Simulation summary

Crystal, System, Functional, Remark, IR band intensity per simulation cell (sum over both field directions parallel to the surface) [km/mol]
low-cristobalite SiO2(101) (single-silanol coverage: 4.9 nm⁻²), "band of the symmetric C-H stretch of CH3 bonded to C (one mode per cell) at the reacting site after the step O-H* + Hf(MeCp)2Me(OMe) → O-Hf(MeCp)Me(OMe)* + MeCpH, 1.6 nm² cell", DFT (PBEsol), "not checked against measurements; the product may have lower forms; rough, from few k-points", 6.5